Relaxed structures from a DFT study of these cases:
- C on O's site with added H near the interface of amorphous Al2O3 on amorphous In3GaZn2O8
- C on O's site near the interface of amorphous Al2O3 on amorphous In3GaZn2O8

They can include metastable forms and reference structures, such as a clean host or a free molecule. Learned potentials proposed many of the starting structures, and made any amorphous part.

A periodic cell (Al52CGa10HIn30O157Zn20, charge +3), relaxed in r2SCAN:
271
Lattice="11 0 0 0 11 0 0 0 26.1985" pbc="T T T"
O 0.314 10.037 0.228
O 7.548 9.452 0.283
In 8.247 3.452 0.479
In 2.58 3.762 0.66
O 5.577 7.157 0.666
Zn 6.889 0.195 0.826
Zn 3.574 0.356 0.776
O 9.251 5.107 1.086
Ga 5.766 5.268 1.057
In 3.498 7.464 1.098
In 9.407 9.102 1.11
O 6.004 3.163 1.196
O 1.343 7.707 1.166
O 3.886 5.227 1.426
In 0.107 6.01 1.409
Zn 0.084 2.433 1.633
O 3.288 9.683 1.747
O 9.228 2.216 1.822
O 3.322 2.044 1.926
Zn 1.353 9.697 1.945
O 1.081 3.983 2.293
O 9.482 7.456 2.407
O 5.879 0.098 2.499
O 0.884 0.799 2.606
O 8.899 10.489 2.682
In 5.355 2.115 2.85
O 6.559 5.617 2.797
Zn 8.495 5.703 2.762
O 4.016 7.29 3.175
Zn 4.178 5.221 3.398
Ga 2.365 1.552 3.471
In 4.383 9.528 3.528
Ga 10.38 0.108 3.576
O 0.262 9.419 3.602
Zn 8.988 2.682 3.657
O 0.614 6.5 3.658
O 7.225 1.968 3.96
O 9.56 4.483 4.13
Ga 10.226 7.726 4.106
O 4.745 3.564 4.246
In 7.353 10.727 4.235
O 3.632 0.447 4.289
Zn 2.382 7.167 4.272
O 6.196 8.981 4.32
In 0.725 4.451 4.356
In 6.426 6.922 4.545
O 10.146 1.464 4.791
O 2.667 5.337 4.837
O 1.82 2.603 4.899
O 8.55 7.111 4.997
O 3.046 8.78 5.212
Zn 1.256 9.453 5.277
In 6.5 2.803 5.701
O 6.888 4.911 5.741
O 8.881 10.207 5.729
O 10.89 8.077 5.868
Zn 4.401 0.532 6.045
In 3.362 3.871 6.015
O 6.418 0.537 6.073
In 8.967 5.024 6.085
O 5.216 6.954 6.27
Zn 1.333 1.588 6.55
O 0.164 4.742 6.623
O 4.661 2.401 6.659
O 1.003 10.69 6.683
In 9.478 0.937 6.755
O 8.398 2.894 6.827
In 8.865 8.421 6.855
Zn 0.407 6.625 7.061
In 3.997 8.357 7.107
Zn 5.864 5.483 7.297
O 2.224 3.002 7.607
O 9.336 6.45 7.606
O 4.303 10.437 7.674
O 1.865 7.789 7.793
O 7.112 8.815 7.986
Ga 0.904 9.434 8.035
O 10.982 1.709 8.083
O 4.192 4.789 8.098
In 6.48 10.856 8.098
O 8.432 0.64 8.63
In 0.448 3.718 8.577
O 10.197 9.008 8.577
In 4.05 2.659 8.673
In 7.802 2.835 8.856
O 6.836 4.814 8.924
O 5.947 1.794 9.034
Zn 8.511 5.786 9.202
O 4.305 8.164 9.24
Zn 1.069 0.902 9.646
O 9.535 4.101 9.579
O 1.687 10.015 9.584
Zn 2.367 7.523 9.701
In 6.527 8.274 9.904
In 3.793 10.315 9.868
O 2.976 1.385 9.976
In 4.875 5.294 10.022
Ga 10.166 8.166 10.25
O 6.039 10.299 10.268
O 8.506 7.304 10.387
O 1.461 3.901 10.459
O 0.597 7.048 10.54
In 9.053 0.323 10.62
O 4.5 3.389 10.764
O 10.718 1.557 10.924
Zn 5.915 1.967 11.037
O 7.907 2.107 10.979
O 3.242 6.338 11.022
O 6.042 6.58 11.11
Ga 2.79 2.855 11.423
O 9.795 9.568 11.408
In 9.284 3.542 11.593
In 1.471 5.535 11.846
O 3.774 9.58 11.864
Zn 7.902 6.724 12.213
In 4.495 7.574 12.23
O 2.073 1.318 12.407
Zn 5.639 10.349 12.519
O 5.402 1.21 12.695
O 8.162 4.852 12.737
O 6.295 8.564 12.69
Ga 0.196 1.53 12.762
O 2.677 4.07 12.883
O 10.669 3.283 13.104
O 9.856 0.388 13.281
Ga 9.929 9.409 13.35
O 8.801 7.867 13.493
O 0.378 5.88 13.621
In 2.551 9.695 13.629
C 2.37 0.945 13.759
O 0.627 8.737 13.843
O 3.36 7.67 13.886
H 3.303 1.403 14.093
O 5.811 3.773 14.127
Ga 6.082 1.91 14.237
Zn 3.994 4.28 14.19
Al 7.607 4.233 14.337
O 7.873 2.392 14.448
Al 10.823 4.418 14.44
O 1.27 1.456 14.496
In 7.179 8.565 14.61
O 6.449 10.517 14.682
Al 0.65 7.209 14.765
O 9.324 9.81 15.163
In 9.112 0.9 15.269
O 9.312 4.499 15.351
O 7.215 5.706 15.373
O 4.05 5.693 15.696
Al 3.599 7.598 15.718
O 3.055 9.385 15.722
O 0.903 4.175 15.813
O 1.915 6.792 15.9
O 10.27 7.166 15.909
O 5.595 7.664 15.912
O 5.336 1.516 15.953
Al 1.339 2.399 16.095
O 3.106 3.324 16.098
Al 8.786 6.172 16.197
Al 6.153 10.989 16.344
O 10.434 2.148 16.426
Al 2.405 5.082 16.369
Al 5.701 5.815 16.355
Al 9.818 8.806 16.5
Al 1.958 10.32 16.637
O 8.146 8.033 16.731
O 7.82 0.282 16.899
O 2.048 1.019 16.931
Al 4.557 2.767 16.953
O 0.354 9.633 17.036
Al 9.507 3.503 17.197
O 5.654 4.148 17.193
O 5.484 9.743 17.4
Al 6.505 8.16 17.506
O 8.788 5.147 17.677
O 7.904 2.82 17.765
O 3.748 7.655 17.778
O 6.481 6.334 17.997
Al 7.132 4.421 18.155
O 2.301 5.215 18.166
O 2.616 10.157 18.327
Al 7.836 1.182 18.404
Al 4.102 9.26 18.384
O 4.175 1.996 18.478
Al 2.509 1.15 18.774
O 1.406 2.595 18.778
Al 0.809 9.564 18.82
Al 2.608 6.831 18.851
O 10.168 3.459 18.962
O 6.395 0.559 19.193
Al 1.135 4.312 19.227
O 1.261 7.907 19.157
O 6.768 8.492 19.255
O 10.101 9.072 19.297
O 9.295 0.88 19.365
O 0.78 0.219 19.542
Al 10.853 1.853 19.493
O 0.03 5.681 19.473
Al 7.149 6.762 19.723
Al 9.371 4.977 19.846
O 7.412 4.683 19.893
Al 10.599 7.377 19.923
Al 5.024 1.519 20.017
O 8.876 6.756 19.975
O 4.481 9.302 20.156
Al 6.321 9.948 20.327
Al 9.416 10.35 20.287
O 3.284 0.881 20.449
O 3.388 6.673 20.439
O 1.874 4.257 20.909
O 5.88 6.357 20.902
O 5.863 2.793 21.009
O 7.914 10.196 21.087
O 0.401 1.923 21.238
Al 4.768 7.725 21.272
O 5.496 0.323 21.407
Al 6.086 4.599 21.36
Al 0.918 0.204 21.485
O 2.012 9.787 21.518
Al 3.738 10.452 21.503
O 9.779 4.589 21.561
O 0.058 7.422 21.631
Al 2.927 5.489 21.66
O 10.372 10.411 21.737
O 6.114 8.753 21.961
Al 1.346 3.064 22.118
O 4.331 4.566 22.243
Al 6.472 1.628 22.347
Al 1.622 8.131 22.391
Al 0.028 5.727 22.493
O 3.561 8.184 22.556
O 8.135 2.257 22.704
Al 7.489 9.544 22.681
O 1.807 6.276 22.764
O 7.138 4.821 22.85
O 2.735 2.408 23.043
Al 8.783 4.072 22.96
O 0.566 4.025 23.319
O 3.915 10.855 23.32
O 0.987 0.43 23.406
Al 10.384 9.977 23.433
O 8.925 8.875 23.484
O 6.956 0.052 23.568
Al 4.12 3.387 23.552
O 5.551 2.352 23.723
O 9.738 5.848 23.734
Al 2.612 0.844 23.897
O 0.694 8.8 23.864
O 4.956 6.39 24.14
Al 4.101 7.868 24.204
Al 8.545 1.528 24.292
Al 6.514 5.725 24.262
Al 9.204 7.345 24.427
Al 5.357 10.767 24.37
O 9.803 0.299 24.575
O 9.299 3.333 24.614
O 5.349 9.057 24.821
O 7.513 7.083 24.863
Al 0.032 3.816 24.969
O 3.995 3.367 25.336
O 2.777 8.029 25.34
Al 0.482 0.579 25.379
O 2.295 0.586 25.568
Al 5.674 2.562 25.625
O 6.58 4.571 25.611
Al 0.982 8.376 25.626
O 7.448 1.746 25.693
O 10.235 7.72 25.811
Al 6.524 8.192 25.841
O 5.161 0.73 25.859
O 0.401 2.3 25.874
O 0.994 4.92 25.963

A periodic cell (Al52CGa10HIn30O157Zn20, charge +3), relaxed in r2SCAN:
271
Lattice="11 0 0 0 11 0 0 0 26.1985" pbc="T T T"
O 0.311 10.031 0.225
O 7.548 9.447 0.279
In 8.246 3.445 0.482
In 2.584 3.749 0.67
O 5.572 7.151 0.66
Zn 6.889 0.194 0.815
Zn 3.57 0.35 0.769
O 9.255 5.096 1.09
Ga 5.766 5.263 1.063
In 3.492 7.451 1.1
In 9.406 9.089 1.111
O 6 3.152 1.194
O 1.336 7.698 1.161
O 3.888 5.213 1.438
In 0.115 5.99 1.42
Zn 0.083 2.412 1.641
O 3.289 9.674 1.74
O 9.224 2.207 1.822
O 3.32 2.03 1.931
Zn 1.352 9.693 1.945
O 1.084 3.96 2.304
O 9.496 7.44 2.401
O 5.887 0.088 2.491
O 0.887 0.784 2.622
O 8.909 10.477 2.686
O 6.566 5.608 2.796
Zn 8.504 5.687 2.772
In 5.355 2.102 2.853
O 4.018 7.272 3.172
Zn 4.179 5.199 3.415
Ga 2.368 1.542 3.487
In 4.391 9.515 3.52
Ga 10.382 0.088 3.601
O 0.268 9.4 3.606
Zn 8.989 2.671 3.66
O 0.625 6.474 3.658
O 7.225 1.962 3.961
O 9.569 4.469 4.139
Ga 10.24 7.704 4.102
In 7.357 10.72 4.234
O 3.65 0.439 4.282
O 4.747 3.541 4.266
Zn 2.393 7.142 4.278
O 6.203 8.969 4.319
In 0.732 4.423 4.377
In 6.437 6.909 4.551
O 10.156 1.463 4.798
O 1.832 2.581 4.931
O 2.671 5.312 4.86
O 8.562 7.098 4.989
O 3.057 8.765 5.197
Zn 1.266 9.431 5.277
In 6.486 2.791 5.707
O 6.901 4.897 5.742
O 8.909 10.209 5.714
O 10.904 8.051 5.868
Zn 4.401 0.53 6.046
O 6.426 0.534 6.067
In 3.364 3.861 6.067
In 8.981 4.997 6.102
O 5.209 6.922 6.261
Zn 1.339 1.568 6.59
O 4.653 2.38 6.701
O 0.168 4.699 6.656
O 1.052 10.666 6.688
In 9.49 0.938 6.765
O 8.398 2.881 6.835
In 8.888 8.413 6.834
Zn 0.422 6.586 7.062
In 4.008 8.349 7.087
Zn 5.867 5.46 7.297
O 9.345 6.445 7.607
O 2.217 2.977 7.658
O 4.322 10.422 7.662
O 1.873 7.767 7.769
O 7.125 8.808 7.931
Ga 0.918 9.414 8.032
O -0.001 1.642 8.138
O 4.191 4.745 8.088
In 6.484 10.845 8.087
O 8.419 0.643 8.62
O 10.199 9.034 8.574
In 4.005 2.601 8.742
In 0.458 3.653 8.66
In 7.781 2.83 8.858
O 6.838 4.8 8.918
O 5.93 1.776 9.061
Zn 8.518 5.771 9.198
O 4.352 8.166 9.206
O 9.539 4.088 9.595
O 1.74 9.88 9.612
Zn 2.353 7.609 9.693
Zn 1.134 0.807 9.758
In 6.536 8.23 9.83
In 3.859 10.282 9.877
O 3.015 1.263 10.045
In 4.821 5.268 10.008
Ga 10.143 8.19 10.244
O 6.103 10.251 10.274
O 8.502 7.301 10.377
O 0.576 7.089 10.541
In 9.04 0.324 10.597
O 1.467 3.88 10.56
O 4.452 3.38 10.812
O 10.761 1.483 10.965
Zn 5.898 1.964 11.04
O 7.913 2.112 10.972
O 3.228 6.399 10.959
O 6.052 6.537 11.048
O 9.76 9.573 11.422
In 9.255 3.564 11.61
Ga 2.793 2.921 11.686
In 1.447 5.62 11.826
O 3.881 9.524 11.891
Zn 7.885 6.765 12.216
In 4.568 7.497 12.212
Zn 5.739 10.287 12.567
O 1.81 0.345 12.657
O 5.499 1.161 12.694
O 6.361 8.463 12.721
Ga 0.139 1.414 12.804
O 8.148 4.887 12.751
O 2.729 4.377 12.93
O 10.592 3.213 13.112
C 2.453 1.499 13.204
O 9.756 0.361 13.329
Ga 9.881 9.401 13.368
In 2.467 9.462 13.425
O 8.835 7.833 13.537
O 0.292 5.867 13.609
H 3.405 1.244 13.676
O 3.395 7.551 13.847
O 0.575 8.682 13.825
O 5.811 3.822 14.115
O 1.504 1.911 14.202
Ga 6.074 1.967 14.213
Zn 4.049 4.465 14.202
Al 7.609 4.266 14.348
Al 10.802 4.381 14.416
O 7.855 2.427 14.474
In 7.208 8.522 14.654
O 6.452 10.462 14.674
Al 0.576 7.168 14.774
O 9.321 9.797 15.209
In 9.066 0.902 15.289
O 9.307 4.513 15.368
O 7.213 5.736 15.392
O 3.006 9.468 15.494
Al 3.596 7.624 15.685
O 0.897 4.23 15.804
O 4.055 5.744 15.763
O 5.321 1.525 15.907
O 1.906 6.831 15.862
O 5.587 7.691 15.926
Al 1.431 2.475 15.957
O 10.264 7.166 15.976
O 3.123 3.386 16.1
Al 8.782 6.18 16.226
O 10.468 2.171 16.314
Al 6.129 10.992 16.307
Al 2.396 5.125 16.364
Al 5.709 5.844 16.393
Al 1.965 10.35 16.542
Al 9.816 8.812 16.557
O 2.03 1.052 16.795
O 8.136 8.036 16.762
O 7.785 0.286 16.894
Al 4.569 2.787 16.921
O 0.387 9.641 16.99
Al 9.54 3.51 17.148
O 5.681 4.151 17.184
O 5.464 9.77 17.391
Al 6.494 8.188 17.515
O 7.938 2.818 17.747
O 8.791 5.148 17.694
O 3.694 7.726 17.735
O 6.464 6.356 18.012
Al 7.151 4.404 18.157
O 2.291 5.249 18.154
O 2.636 10.216 18.23
Al 7.836 1.187 18.396
O 4.189 1.991 18.432
Al 4.099 9.298 18.392
Al 2.524 1.165 18.711
O 1.433 2.595 18.76
Al 2.6 6.861 18.835
Al 0.814 9.589 18.761
O 10.208 3.471 18.922
O 6.401 0.572 19.195
Al 1.126 4.318 19.199
O 1.267 7.95 19.153
O 10.084 9.086 19.209
O 9.31 0.885 19.334
O 6.754 8.512 19.258
O 0.031 5.706 19.445
O 0.794 0.219 19.508
Al 10.877 1.857 19.465
Al 7.145 6.776 19.723
Al 9.375 4.996 19.814
O 7.415 4.689 19.89
Al 10.599 7.398 19.9
Al 5.023 1.532 19.997
O 8.874 6.777 19.96
O 4.468 9.318 20.152
Al 6.32 9.967 20.331
Al 9.419 10.349 20.253
O 3.292 0.887 20.402
O 3.393 6.685 20.414
O 1.861 4.266 20.887
O 5.881 6.369 20.905
O 5.859 2.805 20.994
O 7.923 10.207 21.074
O 0.406 1.92 21.213
Al 4.766 7.736 21.27
O 5.491 0.34 21.398
Al 6.083 4.607 21.358
Al 0.924 0.204 21.46
O 9.782 4.596 21.531
O 2.029 9.799 21.508
Al 3.741 10.482 21.488
Al 2.921 5.497 21.634
O 0.058 7.442 21.606
O 10.387 10.39 21.697
O 6.112 8.775 21.947
Al 1.339 3.07 22.1
O 4.321 4.572 22.228
Al 6.468 1.642 22.341
Al 1.625 8.139 22.379
Al 0.023 5.737 22.467
O 3.559 8.169 22.554
O 8.135 2.266 22.692
O 1.797 6.278 22.736
Al 7.493 9.557 22.671
O 7.138 4.825 22.845
Al 8.792 4.09 22.947
O 2.728 2.412 23.027
O 0.555 4.025 23.306
O 3.912 10.864 23.307
O 0.981 0.429 23.381
Al 10.393 9.983 23.408
Al 4.111 3.397 23.546
O 8.928 8.883 23.465
O 6.946 0.058 23.555
O 5.548 2.37 23.712
O 9.724 5.859 23.699
Al 2.603 0.847 23.884
O 0.697 8.803 23.852
O 4.954 6.379 24.138
Al 4.097 7.856 24.204
Al 8.553 1.544 24.283
Al 6.515 5.721 24.264
Al 9.199 7.353 24.411
Al 5.352 10.762 24.361
O 9.803 0.302 24.553
O 9.301 3.34 24.604
O 5.344 9.052 24.814
O 7.511 7.087 24.853
Al 0.038 3.803 24.965
O 3.987 3.365 25.33
O 2.771 8.016 25.337
Al 0.475 0.57 25.378
O 2.289 0.58 25.555
Al 5.671 2.564 25.617
O 6.58 4.568 25.613
Al 0.976 8.37 25.62
O 7.449 1.747 25.681
O 5.157 0.73 25.848
O 10.23 7.72 25.794
Al 6.52 8.19 25.838
O 0.39 2.287 25.873
O 0.996 4.903 25.965

A periodic cell (Al52CGa10HIn30O157Zn20, charge +2, net moment 1 μB), relaxed in r2SCAN:
271
Lattice="11 0 0 0 11 0 0 0 26.1985" pbc="T T T"
O 7.541 9.474 0.246
O 0.309 10.064 0.206
In 8.218 3.495 0.454
O 5.534 7.16 0.611
In 2.567 3.751 0.676
Zn 6.928 0.235 0.814
Zn 3.573 0.364 0.781
O 9.244 5.161 0.981
Ga 5.731 5.277 1.055
In 3.461 7.458 1.096
O 1.313 7.734 1.14
In 9.399 9.112 1.09
O 5.982 3.167 1.173
O 3.864 5.217 1.442
In 0.106 6.015 1.413
Zn 0.054 2.406 1.641
O 9.187 2.222 1.748
O 3.274 9.681 1.719
O 3.292 2.041 1.935
Zn 1.341 9.729 1.949
O 1.054 3.959 2.279
O 5.869 0.1 2.444
O 9.481 7.47 2.377
O 0.873 0.799 2.613
O 8.881 10.515 2.619
Zn 8.486 5.714 2.694
In 5.328 2.107 2.83
O 6.551 5.631 2.751
O 3.994 7.276 3.147
Zn 4.17 5.195 3.442
Ga 2.351 1.548 3.513
In 4.357 9.492 3.514
Ga 10.339 0.102 3.58
Zn 8.908 2.719 3.58
O 0.619 6.498 3.593
O 0.253 9.434 3.604
O 7.182 1.973 3.945
O 9.483 4.512 3.998
Ga 10.244 7.723 4.081
In 7.313 10.731 4.182
O 3.637 0.42 4.257
O 4.726 3.521 4.264
In 0.689 4.434 4.326
Zn 2.367 7.132 4.262
O 6.191 8.964 4.271
In 6.461 6.91 4.545
O 10.102 1.53 4.697
O 2.678 5.301 4.839
O 1.807 2.571 4.967
O 8.583 7.141 4.98
O 3.016 8.752 5.16
Zn 1.243 9.498 5.297
O 8.919 10.232 5.613
In 6.365 2.847 5.662
O 6.897 4.956 5.684
O 10.924 8.088 5.849
Zn 4.343 0.513 6.043
O 6.401 0.563 6.031
In 8.993 5.022 6.025
In 3.213 3.887 6.18
O 5.183 6.894 6.218
O 0.129 4.785 6.338
In 9.286 1.049 6.602
Zn 1.229 1.614 6.63
O 4.527 2.359 6.698
O 8.25 2.946 6.792
In 8.963 8.441 6.803
O 1.324 10.668 6.781
Zn 0.446 6.551 7.008
In 3.95 8.28 7.033
Zn 5.884 5.464 7.276
O 9.395 6.453 7.597
O 4.373 10.327 7.616
O 2.111 2.966 7.842
O 1.862 7.744 7.776
O 10.764 1.676 7.91
O 7.191 8.808 7.857
In 6.49 10.819 8.02
O 4.216 4.698 8.079
Ga 0.973 9.448 8.089
O 8.369 0.653 8.543
O 10.241 9.097 8.626
In 3.97 2.54 8.775
In 7.753 2.838 8.842
O 6.869 4.85 8.923
O 5.92 1.749 9.049
O 4.434 8.013 9.134
In 0.43 3.149 9.165
Zn 8.634 5.739 9.183
O 9.526 4.024 9.722
Zn 2.336 7.528 9.694
In 6.596 8.114 9.702
O 1.857 9.645 9.727
In 4.002 10.112 9.784
In 4.848 5.272 9.987
O 3.236 1.071 10.102
Ga 10.184 8.168 10.265
O 6.16 10.126 10.258
In 9.185 0.292 10.407
O 8.541 7.284 10.392
Zn 1.515 0.361 10.558
O 0.568 7.013 10.573
O 4.493 3.379 10.845
O 1.559 3.791 10.792
O 10.942 1.441 10.892
Zn 5.899 1.893 11.016
O 7.949 2.011 10.963
O 3.239 6.367 10.979
O 6.077 6.536 11.082
O 9.918 9.613 11.42
In 8.982 3.626 11.721
Ga 2.938 2.993 11.866
In 1.461 5.619 11.891
O 3.888 9.474 11.868
Zn 7.844 6.854 12.247
In 4.588 7.461 12.234
Zn 5.783 10.257 12.355
O 1.833 0.37 12.664
O 5.519 1.107 12.69
Ga 0.102 1.548 12.806
O 6.338 8.473 12.824
O 8.034 4.979 12.889
O 10.508 3.298 13.09
O 2.783 4.445 13.057
C 2.487 1.518 13.26
O 9.843 0.397 13.379
In 2.525 9.447 13.437
Ga 9.936 9.447 13.363
O 8.85 7.914 13.534
O 0.283 5.902 13.651
H 3.379 1.202 13.808
O 3.42 7.547 13.88
O 0.616 8.72 13.87
Ga 6.128 1.825 14.247
O 1.48 1.962 14.184
O 5.81 3.713 14.214
Zn 4.107 4.446 14.317
Al 10.772 4.42 14.438
O 7.89 2.419 14.484
Al 7.553 4.249 14.451
In 7.246 8.648 14.685
Al 0.582 7.201 14.808
O 6.569 10.624 14.76
O 9.339 9.813 15.23
In 9.084 0.903 15.324
O 9.3 4.525 15.428
O 7.194 5.709 15.494
O 3.032 9.49 15.511
Al 3.614 7.645 15.709
O 0.893 4.257 15.81
O 4.06 5.774 15.826
O 1.912 6.862 15.892
O 5.348 1.546 15.99
Al 1.414 2.502 15.976
O 10.262 7.185 16.005
O 5.607 7.726 15.957
O 3.119 3.408 16.128
O 10.479 2.199 16.341
Al 8.772 6.208 16.269
Al 6.186 0.049 16.416
Al 2.389 5.152 16.38
Al 5.699 5.886 16.468
Al 1.975 10.368 16.547
Al 9.826 8.836 16.586
O 2.029 1.07 16.783
O 8.145 8.063 16.787
O 7.856 0.295 16.986
Al 4.569 2.816 16.957
O 0.401 9.66 17.004
Al 9.546 3.545 17.163
O 5.656 4.188 17.267
O 5.478 9.795 17.423
Al 6.506 8.22 17.54
O 8.798 5.186 17.747
O 7.942 2.857 17.763
O 3.698 7.754 17.754
O 6.469 6.398 18.06
Al 7.152 4.436 18.191
O 2.287 5.277 18.169
O 2.642 10.247 18.238
Al 4.101 9.325 18.406
Al 7.853 1.242 18.451
O 4.168 2.016 18.459
Al 2.515 1.186 18.727
O 1.435 2.626 18.758
Al 2.598 6.889 18.846
Al 0.823 9.623 18.775
O 10.22 3.505 18.933
O 6.394 0.618 19.197
Al 1.118 4.348 19.206
O 1.269 7.982 19.164
O 10.087 9.124 19.215
O 6.771 8.553 19.28
O 9.318 0.937 19.388
O 0.03 5.746 19.444
O 0.8 0.258 19.505
Al 10.885 1.893 19.479
Al 9.375 5.036 19.816
Al 7.15 6.82 19.757
O 7.422 4.716 19.919
Al 10.601 7.433 19.91
Al 5.008 1.56 20.014
O 8.877 6.817 19.985
O 4.469 9.342 20.159
Al 6.317 9.998 20.344
Al 9.419 10.382 20.268
O 3.277 0.909 20.424
O 3.394 6.714 20.422
O 1.852 4.299 20.891
O 5.879 6.397 20.919
O 5.859 2.828 20.995
O 7.921 10.247 21.083
O 0.411 1.954 21.219
Al 4.766 7.762 21.285
O 5.484 0.363 21.398
Al 6.081 4.63 21.364
Al 0.931 0.239 21.475
O 9.792 4.624 21.527
O 2.017 9.821 21.494
Al 3.732 10.495 21.501
Al 2.921 5.523 21.637
O 0.059 7.472 21.612
O 10.393 10.421 21.702
O 6.116 8.801 21.946
Al 1.335 3.105 22.11
O 4.317 4.589 22.214
Al 6.467 1.663 22.348
Al 1.623 8.174 22.381
Al 0.026 5.767 22.473
O 3.555 8.225 22.551
O 8.134 2.292 22.682
O 1.803 6.314 22.737
Al 7.486 9.588 22.679
O 7.137 4.852 22.842
Al 8.792 4.126 22.94
O 2.727 2.448 23.024
O 0.557 4.067 23.312
O 3.906 10.896 23.307
O 0.994 0.467 23.375
Al 10.387 10.009 23.412
O 6.929 0.083 23.547
Al 4.108 3.429 23.546
O 8.924 8.91 23.456
O 5.54 2.4 23.703
O 9.71 5.889 23.685
O 0.7 8.842 23.843
Al 2.609 0.889 23.893
O 4.942 6.408 24.073
Al 4.088 7.882 24.201
Al 8.568 1.593 24.279
Al 6.5 5.751 24.253
Al 9.182 7.378 24.405
Al 5.343 10.787 24.366
O 9.806 0.338 24.539
O 9.305 3.37 24.584
O 7.492 7.118 24.836
O 5.333 9.076 24.801
Al 0.035 3.841 24.973
O 3.973 3.387 25.323
O 2.757 8.03 25.321
Al 0.479 0.601 25.377
O 2.292 0.615 25.558
Al 5.656 2.58 25.61
O 6.549 4.595 25.593
Al 0.969 8.404 25.614
O 7.44 1.779 25.652
O 5.145 0.758 25.838
O 10.221 7.762 25.766
Al 6.504 8.216 25.834
O 0.391 2.319 25.862
O 1.005 4.939 25.958
